According to ωB97M-V//ωB97X-D3(BJ), the abstraction reaction TaBr5 + H → TaBr4 + HBr in the gas phase has a Eckart tunneling factor at the highest transition state (100 °C) of 1.5, a Eckart tunneling factor at the highest transition state (200 °C) of 1.3, a Eckart tunneling factor at the highest transition state (300 °C) of 1.2 and a Eckart tunneling factor at the highest transition state (400 °C) of 1.1.
At the optB86b-vdW on r2SCAN geometries level, dissolved Co in TaSi2 (P6_222, hexagonal) (chemical-potential range limited by precipitation of the pure elements or by vacancies forming spontaneously, without other compounds as competing phases) (remark: not checked against measurements) shows an equilibrium activation energy of diffusion as an interstitial, from its most stable site (Ta-rich) of 3.45 eV and an equilibrium activation energy of diffusion as an interstitial, from its most stable site (Si-rich) of 3.10 eV.
At the transition-state theory on optB88-vdW//r2SCAN+rVV10 level, MoO2Cl2 adsorbed on a full inhibitor layer of tris(dimethylamino)(methyl)silane (bound by SiMe(NMe2)3 + H* → SiC5H15N2* + C2H7N; 1.4 per nm²), less one molecule per cell, on a-SiO2 slab with 4.1 surface OH per nm² (surface cell area 1.45 nm², p = 10 Pa) (remark: not checked against measurements; one patch of a glass that a learned potential made; the slab has a lower form; with estimated vibrations) shows a log10 of the equilibrium fractional coverage by the intact molecule, ignoring reactions (400 °C) of -7.4.
At the LAK on r2SCAN geometries level, an In atom (bonded to 5 O; 3.58 Å from the defect) at interstitial H (charge +1; as a hydroxyl; nearest metals Zn at 2.4 Å, Zn at 2.5 Å, In at 2.7 Å, Ga at 3.5 Å and In at 3.6 Å) in InGaZnO4 (amorphous, low density, 5.24 g/cm³) (remark: such values missed their lab check, which had only other elements; a learned potential made the glass) shows a quadrupole coupling C_Q of ¹¹⁵In of 321 MHz.
At the DFT-PBEsol level, TiO2 in its rutile form ((101) film strained 50% of the way to the lattice of RhO2, space group P21/c, the ideal rutile cell's axes, single domain at 0 K and fixed strain) (remark: the same calculation in r2SCAN+rVV10 missed its lab check; functionals disagree over twofold along one direction; undoped rutile TiO2 comes out much too soft) shows a mean static permittivity of 467, a static permittivity normal to the film of 770, a static permittivity along a of 382, a static permittivity along b of 266 and a static permittivity along c of 750.
At the harmonic transition-state theory on rev-vdW-DF2 level, the reaction AlH(acac)* → Al(acac)* + H* on Co(0001) (acac: acetylacetonate) (remark: this method missed its lab check on barriers) shows a log10 of the backward rate constant in s⁻¹ (300 °C, per site at unit coverages) of 12.1.
According to DD-PBE0 + transition-state theory with r2SCAN prefactors, interstitial H in amorphous In-Ga-Zn oxide (In:Ga:Zn = 2:2:1) (168-atom sample no. 7) (remark: a learned potential made the glass; the activation energy is too high, to judge by measurements) has an activation energy of the defect's diffusivity (charge +1, 100 to 400 °C) of 1.21 eV and a log10 of the diffusivity's Arrhenius prefactor in cm²/s (charge +1, 100 to 400 °C) of -1.4.
At the HSE06 on r2SCAN geometries level, the recoil ejection of H from the surface of initially bare Si(100), with buckled dimers (p(2×2)), then modified (added HF: 0.8 per nm²) (kick along the outward normal to the H atom, which has 1 H-Si bond to the surface and lies 0.07 Å below the highest atom, 1.18 nm² cell at 0 K) (remark: the same calculation in r2SCAN missed its lab check on differences between elements' cohesive energies) shows a frozen-atom removal energy (to take neutral H far away with every atom frozen) of 3.46 eV.